{"compound": "intermetallic Al2RuCu", "space_group": "#225", "method": "HSE06", "heat of formation [eV atom⁻¹]": -0.52}
{"compound": "intermetallic Pt2PdGa", "space_group": "#69", "method": "vdW-DF3-opt1", "remark": "doubtful: it includes the strain energy of another functional's geometry", "heat of formation [eV atom⁻¹]": -0.46}
{"compound": "ordered Ba0.375Sr0.625Ge2", "space_group": "#6", "method": "vdW-DF-C09", "remark": "doubtful: it includes the strain energy of another functional's geometry", "heat of formation [eV atom⁻¹]": -0.61}
{"compound": "intermetallic ScZr2Al", "space_group": "#139", "method": "r2SCAN+SOC", "heat of formation [eV atom⁻¹]": -0.28}
{"compound": "ordered In0.5Ga0.5As0.25P0.5Sb0.25", "space_group": "#3", "method": "r2SCAN", "heat of formation [eV atom⁻¹]": -0.32}
{"compound": "ordered Cs1.5Li1.5P", "space_group": "#166", "method": "WC", "heat of formation [eV atom⁻¹]": -0.54}
{"compound": "Pt3InSb", "space_group": "P-6m2", "method": "r2SCAN", "heat of formation [eV atom⁻¹]": -0.29}
{"compound": "Cu2CoHfSe4", "space_group": "I-42m", "method": "SevenNet-l3i5 (machine-learned potential)", "heat of formation [eV atom⁻¹]": -0.40}
{"compound": "intermetallic Ni3Zn3Ga", "space_group": "#166", "method": "rev-vdW-DF2", "heat of formation [eV atom⁻¹]": -0.25}
{"compound": "Cu4MgS3Te2", "space_group": "#160", "method": "r2SCAN+SOC", "remark": "doubtful: it includes the strain energy of another functional's geometry", "heat of formation [eV atom⁻¹]": -0.29}
{"compound": "intermetallic TaMo2", "space_group": "#129", "method": "LDA", "remark": "doubtful: it includes the strain energy of another functional's geometry", "heat of formation [eV atom⁻¹]": -0.09}
{"compound": "LiNOZr", "space_group": "#187", "method": "rMS-RPBEl", "heat of formation [eV atom⁻¹]": -1.96}
{"compound": "Ir2Si (iridium silicide)", "space_group": "#225", "method": "HSE06", "heat of formation [eV atom⁻¹]": -0.60}
{"compound": "Lu4C2SSe", "space_group": "P-6m2", "method": "r2SCAN", "heat of formation [eV atom⁻¹]": -1.51}
{"compound": "SnC5Si2", "space_group": "I-4", "method": "r2SCAN", "heat of formation [eV atom⁻¹]": 0.48}
{"compound": "intermetallic SrCdSn", "space_group": "#186", "method": "MACE-MPA-0 (machine-learned potential)", "heat of formation [eV atom⁻¹]": -0.54}
{"compound": "ordered Ba0.5Ca0.5PtN", "space_group": "#115", "method": "PET-MAD-S 1.6 (machine-learned potential)", "heat of formation [eV atom⁻¹]": -0.78}
{"compound": "Pb5SSe3Te", "space_group": "I4mm", "method": "HSE06", "heat of formation [eV atom⁻¹]": -0.55}
{"compound": "AsGa4NP2", "space_group": "#115", "method": "PBEsol", "heat of formation [eV atom⁻¹]": -0.26}
{"compound": "HfAgGa", "space_group": "Amm2", "method": "r2SCAN", "heat of formation [eV atom⁻¹]": -0.26}
{"compound": "MgCdO2", "space_group": "R3m", "method": "PBEsol", "heat of formation [eV atom⁻¹]": -1.79}
{"compound": "C2CsGaS6", "space_group": "#148", "method": "WC", "remark": "doubtful: it includes the strain energy of another functional's geometry", "heat of formation [eV atom⁻¹]": -0.20}
{"compound": "intermetallic VAu2", "space_group": "#139", "method": "RPA@PBEsol", "remark": "not the ground state; doubtful: it includes the strain energy of another functional's geometry", "heat of formation [eV atom⁻¹]": -0.06}
{"compound": "C3Ge2Si2Sn3", "space_group": "#8", "method": "LDA", "heat of formation [eV atom⁻¹]": 0.51}
{"compound": "ordered Sn0.5Si0.5HfO4", "space_group": "#65", "method": "PBEsol", "heat of formation [eV atom⁻¹]": -2.88}
{"compound": "BaO6RhSb", "space_group": "#149", "method": "r2SCAN", "heat of formation [eV atom⁻¹]": -1.67}
{"compound": "CaF6He2Zr", "space_group": "#225", "method": "r2SCAN", "heat of formation [eV atom⁻¹]": -3.29}
{"compound": "CuAl2Ga3O8 (copper aluminum gallium oxide)", "space_group": "#160", "method": "r2SCAN", "heat of formation [eV atom⁻¹]": -2.23}
{"compound": "YbMn2Sb2", "space_group": "P-3m1", "method": "MACE-MPA-0 (machine-learned potential)", "heat of formation [eV atom⁻¹]": -0.22}
{"compound": "ordered Ga0.5Al0.5BN2", "space_group": "#38", "method": "PET-OMAD-S (machine-learned potential)", "heat of formation [eV atom⁻¹]": -0.88}
{"compound": "ordered Hg0.25Cd0.75S0.75Se0.25", "space_group": "#160", "method": "HSE06", "heat of formation [eV atom⁻¹]": -0.65}
{"compound": "CsGeS2Te", "space_group": "#1", "method": "MACE-MPA-0 (machine-learned potential)", "heat of formation [eV atom⁻¹]": -0.59}